At the r2SCAN-D4/SMD//B3LYP-D4 level, the aqueous reaction of water with the SiGe model cluster Ge(SiH₃)(OH)₂-SiH₃ that breaks the Ge–Si bond (associative reaction in pure water with 6 more waters included explicitly, alternative to the lowest route found) (remark: this method missed its lab check; the vibrations don't confirm a saddle; ωB97M-V's barriers for Ge and SiGe are far above those from measured etch rates) shows a free energy of activation ΔG_act (25 °C, max. rise from reactants or any prior minimum) of 138.4 kJ mol⁻¹.